First-principles data

formula	theory	dipole moment μ [D]
gaseous SiH2(N(CH3)2)(OC(CH3)(O))	ωB97X-D3(BJ)	1.54